Compound	System	Functional	Remark	Bader charge on W at the site of attack [e]	q_Bader(leaving O) [e]	Bader charge on the N atom of the molecule [e]	Bader charge on the transferred H atom [e]
a-WO3	reaction W-O + NH3 → W-NH2 + H-O of one molecule with one W-O bond, at the transition state for a single 1.83 Å bond picked because its product lies low, with 6 O on the attacked W and 2 W on the leaving O at 112° to the bond	r2SCAN+rVV10	a learned potential made the glass; other bonds change too; its cells are open ones, with large voids; the attacked bond doesn't fully break	3.02	-1.19	-1.29	0.62